Simulation summary

Crystal; System; Theory; Remark; Shift of the vacuum level from the unmodified surface (against the potential deep in the slab) [eV]
low-quartz SiO₂(0001), initially bare with surface Si-O-Si linkages, after 4.9 O per square nanometer are each substituted with 2 Cl; 1.44 nm² cell; r²SCAN+rVV10; a rebuilt layer, which a real surface needn't reach; 0.07
restructured clean m-ZrO₂(001) after adsorption of 2.8 HF molecules per nm²; 1.07 nm² cell; RPBE//r²SCAN+rVV10; a rebuilt layer, which a real surface needn't reach; -0.34
surface obtained from bare rutile GeO₂(110) by removing 1.9 O per nm² and incorporating 2 Cl for every O lost; 1.07 nm² cell; RPBE//r²SCAN+rVV10; sensitive to the slab's thickness; 0.10
m-WO₃(001), clean before modification, with 0.9 O nm⁻² converted to 2 Cl each; 1.08 nm² cell; r²SCAN+rVV10; -; 0.30
GaN(101̄0) terminated by one NH₂ per top Ga and one H per top N, loaded with 6.1 HF/nm²; 0.99 nm² cell; RPBE//r²SCAN+rVV10; -; 0.26
β-Si₃N₄(101̄0) terminated with 4.5 NH₂ and 4.5 NH per nm², at an adsorbed HCl coverage of 3.0 per nm²; 1.32 nm² cell; HSE06//r²SCAN+rVV10; -; 1.51
Ge(111)-H surface (one H on each top Ge atom) at an adsorbed HF coverage of 0.8 per nm²; 1.25 nm² cell; r²SCAN+rVV10; "a rebuilt layer, which a real surface needn't reach; this method missed its lab check on level shifts"; 0.49